r2SCAN run on 2H-SiC in P63mc, started as wurtzite finished: computed E_gap = 2.7 eV; vs measured: band gap 3.2 eV (2H)
PBE run on cubic hafnium dioxide in Fm-3m, cubic finished: computed E_gap = 3.9 eV; vs measured: HfO2 (monoclinic, P21/c): band gap 5.7 eV
HSE06 run on SiSSe in P3m1 finished: computed E_gap = 1.4 eV
LDA run on Pb2SbAsTe5 in P3m1, trigonal finished: computed E_gap = 0.2 eV
PBE0@PBE run on W4Se7S in Cm, monoclinic finished: computed E_gap = 1.9 eV
revTPSS run on silver tantalate in R-3c, rhombohedral, [0001] axis strained uniaxially by -1.5% finished: computed E_gap = 1.8 eV
PBE run on trinickel aluminide in P-3m1, trigonal finished: computed E_gap = 0.0 eV; vs measured: Ni3Al (phase not stated): band gap 0 eV (metallic, no gap)
r2SCAN+D3(BJ) run on AlB7N8 in Pmm2, at 2 GPa finished: computed E_gap = 2.3 eV
PBE run on Mn2ZrTiO6 in R3 (remark: not the ground state) finished: computed E_gap = 1.2 eV
PBE0@PBE run on monoclinic soda ash, -2.4% isotropic strain within the (001) plane finished: computed E_gap = 6.5 eV
mBJ run on CdZnSeTe in R3m, -0.8% biaxial strain in the (0001) plane finished: computed E_gap = 1.8 eV
LDA run on FePt in Pm-3m, cubic, using the CoFe cell parameters finished: computed E_gap = 0.0 eV; vs measured: unstrained FePt (P4/mmm): band gap 0 eV (metallic, no gap)
PBE run on LiNbO3-type nickel titanium oxide, -1% isotropic strain within the (0001) plane finished: computed E_gap = 1.2 eV
WC run on VNbO4 in P-4m2, on the lattice of LuNbO4 finished: computed E_gap = 0.0 eV
PBE run on cubic calcium titanium oxide finished: computed E_gap = 1.9 eV; vs measured: CaTiO3 (perovskite, Pnma): band gap 3.5 eV (approximate)
HSE06@PBE run on MoWSTe3 in P3m1, trigonal, [1-100] axis strained uniaxially by +2% finished: computed E_gap = 0.7 eV